Simulation summary

At the r²SCAN level, Y6AgZn3 (space group P21/m) shows a ΔE_f of -0.24 eV per atom.
At the r²SCAN level, YCuF₆ (space group No. 148) shows a ΔE_f of -3.02 eV per atom.
According to r²SCAN, HfAlB4 (space group P6/mmm) has a ΔE_f of -0.48 eV per atom.
At the r²SCAN level, Y₅Ru₂Pt (space group No. 140) shows a ΔE_f of -0.56 eV per atom.